Cd₄Hg₂S₃TeSe₂ (space group Cm, No. 8), under biaxial strain of -1.2% in the (001) plane by GW (G0W0@r2SCAN) -> calculated direct band gap 0.673 eV